Calculated properties

Calculations on an In atom (bonded to 6 O; 3.67 Å from the defect) at an O vacancy with one H 3.6 Å away (charge -1; as H on metal; the missing O was bonded to 3 In and 1 Ga; the metals nearest to the vacant site are Ga at 1.3 Å, In at 1.7 Å, In at 2.6 Å, In at 2.6 Å and In at 3.7 Å) in amorphous In-Ga-O with In:Ga = 3:1 with r2SCAN (remark: not checked against measurements; a learned potential made the glass; metals trap two of the electrons, and in HSE06 such forms are almost never as stable as charge +1; without the cell's charged background, about 0.2 eV higher per unit of positive charge; with the core hole its sign may differ) yield an In 1s binding energy shift without final-state effects, relative to the In average in the defect-free film of -0.26 eV and an In 1s binding energy shift without final-state effects, relative to the same atom in the absence of the defect of 0.07 eV.
Calculations on an In atom (bonded to 6 O; to 5 O without the defect; 2.67 Å from the defect) at interstitial H (charge +1; as a hydroxyl; nearest metals In at 2.7 Å, In at 2.7 Å, In at 2.8 Å, Ga at 3.0 Å and Ga at 3.4 Å) in amorphous In-Ga-O with In:Ga = 1:1 with r2SCAN (remark: not checked against measurements; a learned potential made the glass; without the cell's charged background, about 0.2 eV higher per unit of positive charge; with the core hole its sign may differ) yield an In 1s binding energy shift without final-state effects, relative to the In average in the defect-free film of 0.30 eV and an In 1s binding energy shift without final-state effects, relative to the same atom in the absence of the defect of 0.25 eV.
With r2SCAN, we obtain for an In atom (bonded to 5 O; 2.98 Å from the defect) at interstitial H (charge -1; as H on metal; nearest metals In at 1.8 Å, Ga at 2.5 Å, Zn at 2.7 Å, In at 3.0 Å and Ga at 3.1 Å) in a-InGaZnO (In:Ga:Zn = 3:2:1) (remark: not checked against measurements; a learned potential made the glass; usually not the lowest form at this charge; without the cell's charged background, about 0.2 eV higher per unit of positive charge; with the core hole its sign may differ) an In 1s binding energy shift without final-state effects, relative to the In average in the defect-free film of 0.10 eV and an In 1s binding energy shift without final-state effects, relative to the same atom in the absence of the defect of -0.06 eV.
With r2SCAN, we obtain for an In atom (bonded to 5 O and 1 H; to 5 O without the defect; 2.28 Å from the defect) at interstitial H (charge -1; as H on metal; nearest metals Ga at 1.6 Å, In at 2.3 Å, In at 2.9 Å, In at 3.5 Å and In at 3.6 Å) in amorphous In-Ga-O with In:Ga = 2:1 (remark: not checked against measurements; a learned potential made the glass; usually not the lowest form at this charge; includes a lasting rearrangement of the glass; without the cell's charged background, about 0.2 eV higher per unit of positive charge; with the core hole its sign may differ) an In 1s binding energy shift without final-state effects, relative to the In average in the defect-free film of 0.19 eV and an In 1s binding energy shift without final-state effects, relative to the same atom in the absence of the defect of 0.16 eV.